Calculated properties

| compound | space group | case | theory | remark | result |
|---|---|---|---|---|---|
| hcp Ir | P63/mmc | +2.4% biaxial strain in the (11-20) plane | OFR2 | - | N(E) within ~0.2 eV of EF 1.249 states/eV per atom; average band velocity magnitude at EF 5.150 10⁵ m/s; E(ε) − E(0) 34.23 meV per atom; avg. in-plane stress (+ = tension) 15.69 GPa |
| rhombohedral C3Si5 | R3m, no. 160 | - | DFT (LDA) | - | N(E) within ~0.2 eV of EF 0.179 states/eV per atom |
| hexagonal HfAgGe | P-6m2, no. 187 | - | mBEEF | - | N(E) within ~0.2 eV of EF 0.508 states/eV per atom |
| tetragonal ScHfPtZn | P4mm, no. 99 | - | MN15-L | doubtful | N(E) within ~0.2 eV of EF 0.494 states/eV per atom; average band velocity magnitude at EF 4.002 10⁵ m/s |
| cubic CaAg2In | Fm-3m, no. 225 | in the YAg2In lattice | r2SCAN+SOC | - | N(E) within ~0.2 eV of EF 0.408 states/eV per atom |
| trigonal Mg2Y2LuIn | P-3m1, no. 164 | - | rev-vdW-DF2 | - | N(E) within ~0.2 eV of EF 0.839 states/eV per atom |
| monoclinic BaO4 | P2/m, no. 10 | in the CaO4 lattice | rVV10 | - | N(E) within ~0.2 eV of EF 0.918 states/eV per atom |
| cubic YScAuAg | F-43m, no. 216 | - | DFT (LDA) | - | N(E) within ~0.2 eV of EF 0.764 states/eV per atom; average band velocity magnitude at EF 3.971 10⁵ m/s |
| orthorhombic CuCd | Pnma, no. 62 | in the PdCd lattice | DFT-r2SCAN | - | N(E) within ~0.2 eV of EF 0.306 states/eV per atom |
| gamma-MoC | P-6m2 | - | WC+SOC | - | N(E) within ~0.2 eV of EF 0.214 states/eV per atom; average band velocity magnitude at EF 5.618 10⁵ m/s |
| TaAgCu4 | F-43m | - | vdW-DF | - | N(E) within ~0.2 eV of EF 0.376 states/eV per atom; Voigt–Reuss–Hill shear modulus 68.75 GPa; Young's modulus E in the Hill approximation 177.2 GPa; elastic stiffness c11 215.9 GPa; elastic stiffness c12 102.0 GPa; elastic stiffness c44 77.94 GPa |
| orthorhombic Y4AsBiSb2 | Cmmm, no. 65 | -3.6% (001) biaxial strain, out-of-plane dimension fixed | DFT-HSE06 | - | N(E) within ~0.2 eV of EF 0.099 states/eV per atom; E(ε) − E(0) 40.19 meV per atom; avg. in-plane stress (+ = tension) -6.737 GPa |